DFT results

| Crystal | Symmetry | Functional | Result |
|---|---|---|---|
| Ce6RuBr10 | #2 | r2SCAN+U | electrons per atom (filled shells, Br 4p) 5.3; band centre from the valence band top (filled shells, Br 4p) -4.96 eV |
| PdPtZn6 | Fmmm | r²SCAN | electrons per atom (filled shells, Pd 4d) 9.6; band centre from the Fermi level (filled shells, Pd 4d) -3.45 eV; electrons per atom (filled shells, Pt 5d) 9.4; band centre from the Fermi level (filled shells, Pt 5d) -3.61 eV; electrons per atom (filled shells, Zn 3d) 10; band centre from the Fermi level (filled shells, Zn 3d) -7.77 eV |
| TlCdScF6 | Imma | r²SCAN | electrons per atom (filled shells, Sc 3d) 1.0; band centre from the valence band top (filled shells, Sc 3d) -2.59 eV; electrons per atom (filled shells, F 2p) 5.7; band centre from the valence band top (filled shells, F 2p) -1.80 eV |
| Ba3Hf2TiO9 | #164 | r²SCAN | electrons per atom (filled shells, Ba 5p) 5.9; band centre from the valence band top (filled shells, Ba 5p) -10.39 eV; electrons per atom (filled shells, Hf 5d) 1.8; band centre from the valence band top (filled shells, Hf 5d) -2.85 eV; electrons per atom (filled shells, Ti 3d) 2.0; band centre from the valence band top (filled shells, Ti 3d) -2.81 eV |
| C16H16N2O4S | #4 | r2SCAN+rVV10 | electrons per atom (filled shells, C 2p) 2.8; band centre from the valence band top (filled shells, C 2p) -4.55 eV; electrons per atom (filled shells, H 1s) 0.7; band centre from the valence band top (filled shells, H 1s) -5.41 eV; electrons per atom (filled shells, O 2p) 4.6; band centre from the valence band top (filled shells, O 2p) -3.23 eV |
| NiPd5Pt6 | #71 | r²SCAN | electrons per atom (filled shells, Ni 3d) 8.6; band centre from the Fermi level (filled shells, Ni 3d) -2.15 eV; electrons per atom (filled shells, Pd 4d) 9.2; band centre from the Fermi level (filled shells, Pd 4d) -2.86 eV; electrons per atom (filled shells, Pt 5d) 9.0; band centre from the Fermi level (filled shells, Pt 5d) -3.21 eV |
| C4H17N2O12P3Zn2 | #7 | r2SCAN+rVV10 | electrons per atom (filled shells, C 2p) 3.0; band centre from the valence band top (filled shells, C 2p) -4.62 eV; electrons per atom (filled shells, P 3p) 1.1; band centre from the valence band top (filled shells, P 3p) -5.15 eV; electrons per atom (filled shells, O 2p) 5.1; band centre from the valence band top (filled shells, O 2p) -2.98 eV |
| ScMgZr4 | #11 | r²SCAN | electrons per atom (filled shells, Sc 3d) 1.8; band centre from the Fermi level (filled shells, Sc 3d) -1.19 eV; electrons per atom (filled shells, Zr 4d) 3.2; band centre from the Fermi level (filled shells, Zr 4d) -1.29 eV |
| BiScOsO6 | P-31c | r²SCAN | electrons per atom (filled shells, Bi 6s) 1.8; band centre from the Fermi level (filled shells, Bi 6s) -9.05 eV; electrons per atom (filled shells, Bi 6p) 1.2; band centre from the Fermi level (filled shells, Bi 6p) -5.12 eV; electrons per atom (filled shells, Sc 3d) 1.2; band centre from the Fermi level (filled shells, Sc 3d) -4.18 eV |
| CuAsTe2 | #62 | r2SCAN+rVV10 | electrons per atom (filled shells, As 4s) 1.9; band centre from the valence band top (filled shells, As 4s) -11.00 eV; electrons per atom (filled shells, As 4p) 3.1; band centre from the valence band top (filled shells, As 4p) -3.93 eV; electrons per atom (filled shells, Cu 3d) 9.8; band centre from the valence band top (filled shells, Cu 3d) -2.64 eV |
| Sr2Ca5Al2 | #64 | r²SCAN | electrons per atom (filled shells, Al 3p) 3.3; band centre from the Fermi level (filled shells, Al 3p) -1.32 eV |
| La5ScAg6 | #71 | r²SCAN | electrons per atom (filled shells, Ag 4d) 9.7; band centre from the Fermi level (filled shells, Ag 4d) -5.11 eV |
| Ba2ZnBi6 | C2/m | r2SCAN+rVV10 | electrons per atom (filled shells, Ba 5p) 6.0; band centre from the Fermi level (filled shells, Ba 5p) -13.94 eV; electrons per atom (filled shells, Zn 3d) 10; band centre from the Fermi level (filled shells, Zn 3d) -7.55 eV; electrons per atom (filled shells, Bi 6s) 1.9; band centre from the Fermi level (filled shells, Bi 6s) -10.82 eV |
| MgNb5Rh6 | #10 | r²SCAN | electrons per atom (filled shells, Nb 4d) 4.1; band centre from the Fermi level (filled shells, Nb 4d) -2.64 eV; electrons per atom (filled shells, Rh 4d) 8.3; band centre from the Fermi level (filled shells, Rh 4d) -3.04 eV |
| CsBaCo2Br8 | #2 | r2SCAN+U+rVV10 | electrons per atom (filled shells, Br 4p) 5.6; band centre from the valence band top (filled shells, Br 4p) -1.46 eV |
| ScIrGa3 | #221 | r²SCAN | electrons per atom (filled shells, Ga 4p) 2.2; band centre from the Fermi level (filled shells, Ga 4p) -4.14 eV |
| Sc5Re8Si12 | Amm2 | r²SCAN | electrons per atom (filled shells, Sc 3d) 2.0; band centre from the Fermi level (filled shells, Sc 3d) -2.68 eV; electrons per atom (filled shells, Re 5d) 6.3; band centre from the Fermi level (filled shells, Re 5d) -3.06 eV; electrons per atom (filled shells, Si 3p) 2.8; band centre from the Fermi level (filled shells, Si 3p) -4.40 eV |
| HoMn2Si2 | #139 | r²SCAN | electrons per atom (filled shells, Ho 5d) 2.3; band centre from the Fermi level (filled shells, Ho 5d) -2.79 eV; electrons per atom (filled shells, Mn 3d) 5.9; band centre from the Fermi level (filled shells, Mn 3d) -2.16 eV; electrons per atom (filled shells, Si 3p) 3.1; band centre from the Fermi level (filled shells, Si 3p) -3.36 eV |
| Ba2Fe7O18 | P-1 | r2SCAN+U | electrons per atom (filled shells, Ba 5p) 5.9; band centre from the valence band top (filled shells, Ba 5p) -10.27 eV; electrons per atom (filled shells, Fe 3d) 5.6; band centre from the valence band top (filled shells, Fe 3d) -5.59 eV; electrons per atom (filled shells, O 2p) 4.9; band centre from the valence band top (filled shells, O 2p) -2.99 eV |
| La4Ni3FeO12 | #2 | r2SCAN+U | electrons per atom (filled shells, Fe 3d) 5.6; band centre from the Fermi level (filled shells, Fe 3d) -6.41 eV; electrons per atom (filled shells, O 2p) 4.9; band centre from the Fermi level (filled shells, O 2p) -3.08 eV |
| C20H28N2O10 | #2 | r2SCAN+rVV10 | electrons per atom (filled shells, N 2p) 4.1; band centre from the valence band top (filled shells, N 2p) -5.50 eV |
| Sr2PtGa4Ge3 | P-4m2 | r²SCAN | electrons per atom (filled shells, Ge 4s) 1.4; band centre from the Fermi level (filled shells, Ge 4s) -8.78 eV; electrons per atom (filled shells, Ge 4p) 3.0; band centre from the Fermi level (filled shells, Ge 4p) -3.63 eV |
| SrOs2F11 | #140 | r²SCAN | electrons per atom (filled shells, Os 5d) 5.2; band centre from the valence band top (filled shells, Os 5d) -5.04 eV; electrons per atom (filled shells, F 2p) 5.5; band centre from the valence band top (filled shells, F 2p) -5.74 eV |
| Ho4RhCd | #216 | r²SCAN | electrons per atom (filled shells, Ho 5d) 2.1; band centre from the Fermi level (filled shells, Ho 5d) -1.57 eV; electrons per atom (filled shells, Rh 4d) 8.4; band centre from the Fermi level (filled shells, Rh 4d) -2.82 eV; electrons per atom (filled shells, Cd 4d) 9.9; band centre from the Fermi level (filled shells, Cd 4d) -8.85 eV |
| Y3Mg7 | #12 | r²SCAN | electrons per atom (filled shells, Y 4d) 2.8; band centre from the Fermi level (filled shells, Y 4d) -1.13 eV |
| La2Zn2I | #166 | r2SCAN+rVV10 | electrons per atom (filled shells, I 5p) 5.2; band centre from the Fermi level (filled shells, I 5p) -5.29 eV |
| Tl2SrPuSe4 | #10 | r2SCAN+rVV10 | electrons per atom (filled shells, Tl 6s) 1.9; band centre from the valence band top (filled shells, Tl 6s) -4.49 eV; electrons per atom (filled shells, Tl 6p) 0.9; electrons per atom (filled shells, Pu 6d) 2.3; electrons per atom (filled shells, Pu 5f) 5.1; band centre from the valence band top (filled shells, Pu 5f) -1.61 eV |
| CsScF4 | Cmcm | r²SCAN | electrons per atom (filled shells, Cs 5p) 5.9; band centre from the valence band top (filled shells, Cs 5p) -4.07 eV; electrons per atom (filled shells, Sc 3d) 1.0; band centre from the valence band top (filled shells, Sc 3d) -1.99 eV; electrons per atom (filled shells, F 2p) 5.6; band centre from the valence band top (filled shells, F 2p) -1.18 eV |
| C5H11N3S | #14 | r2SCAN+rVV10 | electrons per atom (filled shells, C 2p) 2.7; band centre from the valence band top (filled shells, C 2p) -5.69 eV; electrons per atom (filled shells, H 1s) 0.6; band centre from the valence band top (filled shells, H 1s) -5.96 eV; electrons per atom (filled shells, N 2p) 3.8; band centre from the valence band top (filled shells, N 2p) -5.11 eV |
| Sc3MgPd12 | #123 | r²SCAN | electrons per atom (filled shells, Sc 3d) 1.7; band centre from the Fermi level (filled shells, Sc 3d) -2.60 eV; electrons per atom (filled shells, Pd 4d) 9.4; band centre from the Fermi level (filled shells, Pd 4d) -2.68 eV |
| AgBiCr2O8 | P-3m1 | r²SCAN | electrons per atom (filled shells, Cr 3d) 3.9; band centre from the valence band top (filled shells, Cr 3d) -4.33 eV; electrons per atom (filled shells, O 2p) 4.7; band centre from the valence band top (filled shells, O 2p) -2.92 eV |
| Hf2IrPt5 | #55 | r²SCAN | electrons per atom (filled shells, Hf 5d) 2.9; band centre from the Fermi level (filled shells, Hf 5d) -3.92 eV; electrons per atom (filled shells, Ir 5d) 8.0; band centre from the Fermi level (filled shells, Ir 5d) -2.97 eV; electrons per atom (filled shells, Pt 5d) 8.9; band centre from the Fermi level (filled shells, Pt 5d) -3.84 eV |